## the aqueous half-reaction [Cr(OH)3(H2O)3] + H⁺ + e⁻ ⇌ [Cr(OH)2(H2O)3] + H2O
r2SCAN-D4/SMD//B3LYP-D4 with no outer waters results
remark: the same calculation in ωB97M-V/SMD missed its lab check; the method's mean absolute error on like measurements is 0.26 V
standard half-cell reduction potential versus SHE: -0.86 V

## aqueous half-reaction [Pd(OH)4(H2O)2] + 2 H⁺ + 2 e⁻ ⇌ [Pd(OH)2(H2O)2] + 2 H2O
ωB97M-V/C-PCM//B3LYP-D4 with no outer waters results
remark: the same calculation in ωB97M-V/SMD missed its lab check
standard half-cell reduction potential versus SHE: 1.64 V

## aqueous half-reaction [MoOF5]⁻ + e⁻ ⇌ [MoOF5]²⁻
ωB97M-V/C-PCM//B3LYP-D4 with no outer waters and a literature proton hydration energy results
remark: the same calculation in ωB97M-V/SMD missed its lab check
standard half-cell reduction potential versus SHE: 0.81 V

## aqueous half-reaction [FeF4(H2O)2]⁻ + e⁻ ⇌ [FeF4]²⁻ + 2 H2O
PBE0-D3(BJ)/SMD//B3LYP-D4 with no outer waters and a literature proton hydration energy results
remark: the same calculation in ωB97M-V/SMD missed its lab check; the method's mean absolute error on like measurements is 0.38 V
standard half-cell reduction potential versus SHE: -0.45 V